DFT results

When HfReSi (space group #189) is calculated with DFT (r2SCAN), the calculated density is 13.89 g/cm3, the decomposition energy (negative if stable) is -226 meV atom⁻¹, the cohesive energy is 7.03 eV per atom and the Fermi-level density of states is 0.22 per eV per atom.
We ran r2SCAN+rVV10 on Zr3Tc2In (space group #164) and found that its calculated density is 8.58 g/cm3, its decomposition energy (negative if stable) is 48 meV atom⁻¹, its cohesive energy is 6.06 eV per atom and its Fermi-level density of states is 0.45 per eV per atom.
We ran DFT (r2SCAN) on Ni2As (space group #36) and found that its calculated density is 8.72 g/cm3, its decomposition energy (negative if stable) is 10 meV atom⁻¹, its cohesive energy is 4.30 eV per atom and its Fermi-level density of states is 0.34 per eV per atom.
We ran r2SCAN+rVV10 on Ga2MoO6 (space group Pbcn) and found that its calculated density is 6.05 g/cm3, its decomposition energy (negative if stable) is 34 meV atom⁻¹ and its cohesive energy is 5.33 eV per atom.
We ran r2SCAN+U on Ca3Fe2Si4O14 (space group #14) and found that its calculated density is 3.33 g/cm3 and its decomposition energy (negative if stable) is 107 meV atom⁻¹.
We ran r2SCAN+rVV10 on KAgBi2O4 (space group #12) and found that its calculated density is 6.93 g/cm3, its decomposition energy (negative if stable) is 41 meV atom⁻¹ and its cohesive energy is 3.76 eV per atom.
When IrGe4 (space group P3121) is calculated with DFT (r2SCAN), the calculated density is 9.16 g/cm3, the decomposition energy (negative if stable) is 38 meV atom⁻¹, the cohesive energy is 4.65 eV per atom and the Fermi-level density of states is 0.23 per eV per atom.
When Ag16Ta15TcO48 (space group #1) is calculated with DFT (r2SCAN), the calculated density is 9.12 g/cm3, the decomposition energy (negative if stable) is 23 meV atom⁻¹, the cohesive energy is 6.00 eV per atom and the Fermi-level density of states is 0.00 per eV per atom.
When Nd5Ni2Bi (space group #140) is calculated with DFT (r2SCAN), the calculated density is 7.96 g/cm3, the decomposition energy (negative if stable) is 34 meV atom⁻¹ and the Fermi-level density of states is 0.86 per eV per atom.
When Tb2RuAl4Si2 (space group I4/mmm) is calculated with DFT (r2SCAN), the calculated density is 5.73 g/cm3, the decomposition energy (negative if stable) is 18 meV atom⁻¹ and the Fermi-level density of states is 0.37 per eV per atom.
We ran r2SCAN+rVV10 on InSnTe (space group #166) and found that its calculated density is 5.58 g/cm3, its decomposition energy (negative if stable) is 16 meV atom⁻¹ and its cohesive energy is 3.15 eV per atom.
We ran r2SCAN+rVV10 on LiHoSe2 (space group #166) and found that its calculated density is 6.10 g/cm3 and its decomposition energy (negative if stable) is -64 meV atom⁻¹.
When MnNb31N32 (space group Pm-3m) is calculated with DFT (r2SCAN), the calculated density is 8.24 g/cm3, the decomposition energy (negative if stable) is 245 meV atom⁻¹, the cohesive energy is 6.62 eV per atom and the Fermi-level density of states is 0.49 per eV per atom.
We ran hybrid DFT (HSE06) on Ag16SnGe7O24 (space group #1) and found that its calculated density is 6.35 g/cm3 and its decomposition energy (negative if stable) is 35 meV atom⁻¹.
When MnRh36Sn23 (space group #146) is calculated with DFT (r2SCAN), the calculated density is 10.15 g/cm3, the decomposition energy (negative if stable) is 94 meV atom⁻¹, the cohesive energy is 4.90 eV per atom and the Fermi-level density of states is 0.34 per eV per atom.
We ran DFT-PBEsol on Sr2CuInO3S (space group P4/nmm) and found that its calculated density is 5.66 g/cm3 and its decomposition energy (negative if stable) is 66 meV atom⁻¹.